DFT results

HSEsol run on PbSnS3 [C2/m] finished: calculated band gap = 1.15 eV; vs lab value: PbSnS3 (orthorhombic, Pnma): band gap = 1.05 eV